compound  symmetry  system  theory  substitutional energy [eV]
VCr3  P4/mmm  Mo substituting for V, 1 in 8  PET-OMat-S (machine-learned potential)  0.40
tetragonal Zr4MgN5  No. 87  C replacing N (C(N)) (next to 2 Mg and 4 Zr), sublattice concentration 1/15  SevenNet-0 (machine-learned potential)  1.71